First-principles data

According to MACE-MPA-0 (machine-learned potential), NiCu2Sn2 in P-6m2, #187 (shear strain of +1.2% between the [1-100] and [0001] directions) has an E_strain of 0.212 meV/atom and a shearing stress of 0.339 GPa.
According to r2SCAN, ordered Mg0.25Zn0.75O in I-42m, #121 (+1% axial strain in the [100] direction) has an E_strain of 0.207 meV/atom and a uniaxial stress σ (positive in tension) of 0.616 GPa.
At the CHGNet 0.3.0 (machine-learned potential) level, YAgSeS in P3m1, #156 ((0001)-plane biaxial strain: +0.5%) shows an E_strain of 0.168 meV/atom and a ⟨σ_∥⟩ (tension positive) of 0.207 GPa.
At the MACE-MPA-0 (machine-learned potential) level, AlSb in P63/mmc, #194 ((0001)-plane biaxial strain: -1%) shows an E_strain of 0.749 meV/atom and a ⟨σ_∥⟩ (tension positive) of -0.513 GPa.
According to PBEsol, In2AlAsSb2 in P3m1, #156 ((0001)-plane biaxial strain: +2%) has an E_strain of 7.347 meV/atom and a ⟨σ_∥⟩ (tension positive) of 1.874 GPa.
According to rVV10, Ge3O4 in P21/c, #14 (+1.5% [001] uniaxial strain, lateral dimensions fixed) has an E_strain of 1.427 meV/atom and a uniaxial stress σ (positive in tension) of 2.207 GPa.
According to r2SCAN, LiO in P-6m2, #187 (shear strain of +3% between the [0001] and [11-20] directions) has an E_strain of 0.238 meV/atom and a shearing stress of 0.323 GPa.
According to MACE-MPA-0 (machine-learned potential), Na3AuO in Pm-3m, #221 ((001)-plane biaxial strain: +2%) has an E_strain of 3.571 meV/atom and a ⟨σ_∥⟩ (tension positive) of 1.365 GPa.